Simulation summary

We ran DFT-PBEsol on S substituting for Sb (site 1 of 7) in In7GaAsSb7 in Cm (1 in 21) (remark: doubtful) and found that its substitution energy is -0.49 eV.
When RbScCr2O8 in C2/m is calculated with HSE06+SOC, the calculated maximum gap around the Fermi energy is 3.786 eV and the calculated HOMO-LUMO gap is 3.786 eV.
When the nickel arsenide Ni$_{5}$As$_{2}$ in Ibam, no. 72 is calculated with SevenNet-0 (machine-learned potential) (remark: without LO-TO splitting), the highest phonon wavenumber at q = 0 (without LO–TO splitting) is 274 cm-1.
When the calcium gold indium germanide Ca$_{3}$AuIn$_{3}$Ge$_{2}$ in P$\bar{6}$2m, no. 189 is calculated with DFT-PBEsol, the average volume per atom is 22.9 Å³/atom.
When the Ir-Sn compound Ir$_{2}$Sn in Pnma, no. 62 is calculated with SCAN, the near-Fermi-level density of states (DOS, window half-width ≈ 0.4 eV) is 0.479 states/eV per atom.
We ran DFT (r2SCAN) on the point defect C$_{\mathrm{B}}$ in yttrium nickel boride YNi$_{4}$B in P6/mmm, no. 191 (x_C = 16.7%) and found that its near-Fermi-level density of states (DOS, window half-width ≈ 0.4 eV) is 0.558 states/eV per atom.
We ran DFT-PBEsol on the (010) surface of europium(II) hydride (EuH$_{2}$) in Pnma, no. 62 (slab thickness = 7.3 Å) and found that its γ$_{surf}$ is 0.85 J/m2.
We ran r²SCAN+D3(BJ)-ATM on the neutral point defect V$_{\mathrm{Sc}}$ (site 4 of 5) in yttrium scandium aluminum nitride YSc$_{5}$AlN$_{7}$ in Cm, no. 8 (42-atom supercell, referenced to the pure elements) and found that its E$_{form}$ is 10.18 eV.